Compound, System, Method, Remark, Electric quadrupole coupling constant C_Q of the O-17 nucleus [MHz]
InGaZnO₄ in the amorphous state, "O atom (bonded to 1 Ga and 2 Zn; 3.42 Å from the defect) at interstitial H (charge -1; as a hydroxyl; nearest metals Ga at 2.2 Å, Zn at 2.4 Å, Ga at 2.4 Å, In at 2.9 Å and Ga at 3.0 Å)", HSE06 on r2SCAN geometries, "such values missed their lab check; a learned potential made the glass; metals trap two of the electrons, and in HSE06 such forms are almost never as stable as charge +1; includes a lasting rearrangement of the glass", 5.54